First-principles data

Within PBEsol ΔSCF on r2SCAN+rVV10 geometries, a C atom (bonded to 3 H and N; C-N 1.43 Å) of intact adsorbed Ta(NMe2)5 on bare monoclinic HfO2(-111) (coverage 0.76 per nm²) (remark: its lab check passed, but had no case like this; partly dissociated, with a bond stretched by over 18%) is found to have a BE(C 1s) relative to E_vac of the surface prior to adsorption (single-line experimental calibration) of 290.80 eV.
Within PBEsol ΔSCF on r2SCAN+rVV10 geometries, a C atom (in C10H14CuO4; bonded to H, 2 C and Cu) of the adsorbed product of the step Cu(acac)2 → Cu(acac)* + acac* on bare Cu(111) (coverage 1.14 per nm²) (remark: its lab check passed, but had no case like this; the product may have lower forms) is found to have a C 1s binding energy (referenced to the Fermi level, calibrated to one measured line) of 284.16 eV.
A C atom (in C10H28GeO2SbSi2; bonded to 3 H and C; one of 2 alike) of the adsorbed product of the step O-Ge(OEt)3* + Sb(SiMe3)3 → O-Ge(OEt)2(Sb(SiMe3)2)* + SiMe3(OEt) (earlier: Ge(OEt)4 binds at O-H and loses OEt as EtOH) on α-cristobalite SiO2(101) with 4.9 single silanols per nm² (coverage 0.61 per nm²) was studied in HSE06 ΔSCF on r2SCAN+rVV10 geometries (remark: its lab check passed, but had no case like this; the product may have lower forms; less sure, as electrons probably drifted into a level that the hole pulls down), where its BE(C 1s) relative to E_vac of the surface prior to adsorption (single-line experimental calibration) equals 290.33 eV.
A C atom (in C9H17N2O3Zr; bonded to 3 H and N; one of 3 alike) of the adsorbed product of the step O-Zr(C5H5)(NMe2)2* + O3 → O-Zr(C5H5)(NMe2)(NMeCH2-OOOH)* (earlier: ZrCp(NMe2)3 binds at O-H and loses NMe2 as HNMe2) on OH-terminated m-ZrO2(-111) (4.5 bridging OH nm⁻²) (areal coverage of 0.75 per square nanometer) was studied in PBEsol ΔSCF on r2SCAN+rVV10 geometries (remark: its lab check passed, but had no case like this; the product may have lower forms), where its BE(C 1s) relative to E_vac of the surface prior to adsorption (single-line experimental calibration) equals 289.90 eV.
Within HSE06 ΔSCF on r2SCAN+rVV10 geometries, a C atom (in C4H13N2OTi; bonded to 3 H and N; one of 4 alike) of the adsorbed product of the step O-Ti(NMe2)3* + OH → O-Ti(NMe2)2(OH)* + NMe2 (earlier: Ti(NMe2)4 binds at O-H and loses NMe2 as HNMe2) on hydroxylated anatase TiO2(001), with 4.7 terminal OH per nm² (coverage 0.78 per nm²) (remark: its lab check passed, but had no case like this; the real surface's full reconstruction is left out; the product may have lower forms) is found to have a BE(C 1s) relative to E_vac of the surface prior to adsorption (single-line experimental calibration) of 290.53 eV.
A C atom (bonded to 4 C; one of 2 alike) of intact adsorbed 2,2,6,6-tetramethyl-3,5-heptanedione (enol) on O(2×2)/Ru(0001) surface with hcp-site O at 1/4 ML coverage (areal coverage of 0.57 per square nanometer) was studied in r2SCAN ΔSCF on r2SCAN+rVV10 geometries (remark: its lab check passed, but had no case like this), where its C 1s binding energy (referenced to the Fermi level, calibrated to one measured line) equals 285.54 eV.
Within PBEsol ΔSCF on r2SCAN+rVV10 geometries, a C atom (in CHO2; bonded to H and 2 O) of the adsorbed product of the step OH* + HCOOH → O2CH* + H2O on hydroxylated wurtzite ZnO(0001), with 5.6 bridging OH per nm² (coverage 0.92 per nm²) (remark: the slab has an unscreened polarization field; the slab's own field lowers the top's lines by roughly 0.2 eV against the substrate's; the product may have lower forms; less sure, as electrons probably drifted into a level that the hole pulls down) is found to have a BE(C 1s) relative to E_vac of the surface prior to adsorption (single-line experimental calibration) of 291.72 eV.
A C atom (in CH3; bonded to 3 H, and to Pd of the surface; one of 2 alike) of reacted GaMe3 (split into CH3Ga (on Pd) and 2 × CH3 (on Pd)) on pristine Pd(111) (areal coverage of 0.95 per square nanometer) was studied in RPBE ΔSCF on r2SCAN+rVV10 geometries (remark: its lab check passed, but had no case like this; other products may be lower), where its C 1s binding energy (referenced to the Fermi level, calibrated to one measured line) equals 282.93 eV.
Within HSE06 ΔSCF on r2SCAN+rVV10 geometries, a C atom (bonded to H and 2 C) of intact adsorbed hexafluoroacetylacetone (enol) on F-terminated amorphous Al2O3 (7.2 F nm⁻²) (areal coverage of 0.90 per square nanometer) (remark: its lab check passed, but had no case like this; one small patch, and a learned potential made the glass; the surface is metastable, as it has a lower form; less sure, as electrons probably drifted into a level that the hole pulls down) is found to have a BE(C 1s) relative to E_vac of the surface prior to adsorption (single-line experimental calibration) of 292.01 eV.
A C atom (bonded to H, N and C; C-N 1.35 Å, C-C 1.38 Å) of intact adsorbed pyridine on AlN(0001) slab with three F adatoms per four first-layer Al atoms (areal coverage of 1.00 per square nanometer) was studied in HSE06 ΔSCF on r2SCAN+rVV10 geometries (remark: its lab check passed, but had no case like this; the slab has an unscreened polarization field; the slab's own field lowers the top's lines by roughly 0.55 eV against the substrate's; a bond of the surface opens), where its BE(C 1s) relative to E_vac of the surface prior to adsorption (single-line experimental calibration) equals 291.59 eV.
Within HSE06 ΔSCF on r2SCAN+rVV10 geometries, a C atom (in C11H20O2; bonded to H and 2 C) of reacted 2,2,6,6-tetramethyl-3,5-heptanedione (enol) (inserted into a surface Si-N bond) on amorphous Si3N4 with 4.3 NH2 and 4.3 NH per nm² (coverage 0.43 per nm²) (remark: its lab check passed, but had no case like this; one small patch, and a learned potential made the glass; the surface is metastable, as it has a lower form; other products may be lower) is found to have a BE(C 1s) relative to E_vac of the surface prior to adsorption (single-line experimental calibration) of 288.03 eV.
Within RPBE ΔSCF on r2SCAN+rVV10 geometries, a C atom (bonded to O and W; one of 4 alike) of intact adsorbed W(CO)6 on distorted, bare (100) slab of cubic TaN (areal coverage of 0.65 per square nanometer) (remark: its lab check passed, but had no case like this; the thin slab distorts; the surface is metastable, as it has a lower form; a lower magnetic state wasn't used; the slab is probably too thin, so it may be 0.4 eV off) is found to have a C 1s binding energy (referenced to the Fermi level, calibrated to one measured line) of 285.99 eV.
A C atom (bonded to H and C, and to O of the surface) of intact adsorbed C2H2 on Ir(111)-(2×2) with 0.25 ML of O in fcc sites (areal coverage of 0.98 per square nanometer) was studied in PBEsol ΔSCF on r2SCAN+rVV10 geometries (remark: a bond of the surface opens), where its C 1s binding energy (referenced to the Fermi level, calibrated to one measured line) equals 285.09 eV.
Within r2SCAN ΔSCF on r2SCAN+rVV10 geometries, a C atom (in C11H24N3Zr; bonded to H, 2 C and Zr; one of 5 alike) of reacted ZrCp(NMe2)3 (turned into C11H24N3Zr (with H from the slab, on O)) on Si0.5Ge0.5(100) with Si–OH and Ge–H on every dimer, alternating sides along the dimer row (areal coverage of 0.82 per square nanometer) (remark: its lab check passed, but had no case like this; one random arrangement of the alloy; other products may be lower) is found to have a BE(C 1s) relative to E_vac of the surface prior to adsorption (single-line experimental calibration) of 289.30 eV.
A C atom (in CH2O; bonded to 2 H and O, and to Si of the surface) of reacted HCHO (inserted into a surface Si-Si bond) on Cl-terminated Si(100)-(2×1) (one Cl per dimer atom) (areal coverage of 0.85 per square nanometer) was studied in PBEsol ΔSCF on r2SCAN+rVV10 geometries (remark: other products may be lower), where its BE(C 1s) relative to E_vac of the surface prior to adsorption (single-line experimental calibration) equals 290.87 eV.
Within PBEsol ΔSCF on r2SCAN+rVV10 geometries, a C atom (in C8H13Pt; bonded to H, 2 C and Pt; one of 4 alike) of the adsorbed product of the step Pt(MeCp)Me3 → Pt(MeCp)Me2* + Me* on bare Al(111) (coverage 0.91 per nm²) (remark: its lab check passed, but had no case like this; the product may have lower forms) is found to have a C 1s binding energy (referenced to the Fermi level, calibrated to one measured line) of 284.57 eV.
A C atom (in C11H10Co2O5; bonded to 2 C and 2 Co) of the adsorbed product of the step CCTBA → CO* + C11H10Co2O5* (CCTBA dissociates at its Co-C bond) on bare Pt(111) (coverage 0.94 per nm²) was studied in PBEsol ΔSCF on r2SCAN+rVV10 geometries (remark: its lab check passed, but had no case like this; the program warned about the relaxation's electronic state; the product may have lower forms), where its C 1s binding energy (referenced to the Fermi level, calibrated to one measured line) equals 283.56 eV.
Within PBEsol ΔSCF on r2SCAN+rVV10 geometries, a C atom (in C4H10Ga; bonded to 2 H, C and Ga; one of 2 alike) of reacted GaEt3 (split into C4H10Ga (on Ge) and C2H5 (on Ge)) on clean (100) surface of germanium with p(2×2) ordering of buckled dimers (areal coverage of 0.78 per square nanometer) (remark: its lab check passed, but had no case like this; other products may be lower) is found to have a BE(C 1s) relative to E_vac of the surface prior to adsorption (single-line experimental calibration) of 288.22 eV.
Within PBEsol ΔSCF on r2SCAN+rVV10 geometries, a C atom (in C3H9Si; bonded to 3 H and Si, and to Ta of the surface; one of 2 alike) of reacted SiHMe3 (split into C3H9Si (on Ta) and H (on Ta)) on pristine Ta(110) (areal coverage of 0.81 per square nanometer) (remark: its lab check passed, but had no case like this; other products may be lower) is found to have a C 1s binding energy (referenced to the Fermi level, calibrated to one measured line) of 283.97 eV.
A C atom (in C2H5S; bonded to 3 H and C) of reacted EtSH (split into C2H5S (on Y) and H (on O)) on hydroxylated (111) surface of bixbyite-type Y2O3 with a bridging OH coverage of 3.1 nm⁻² (areal coverage of 0.52 per square nanometer) was studied in PBEsol ΔSCF on r2SCAN+rVV10 geometries (remark: its lab check passed, but had no case like this; other products may be lower), where its BE(C 1s) relative to E_vac of the surface prior to adsorption (single-line experimental calibration) equals 289.11 eV.
A C atom (bonded to H, 2 C and Co, and to Rh of the surface) of intact adsorbed CoCp2 on pristine Rh(111) (areal coverage of 1.01 per square nanometer) was studied in RPBE ΔSCF on r2SCAN+rVV10 geometries (remark: its lab check passed, but had no case like this; partly dissociated, with a bond stretched by over 18%; includes a rearrangement of the slab), where its C 1s binding energy (referenced to the Fermi level, calibrated to one measured line) equals 284.38 eV.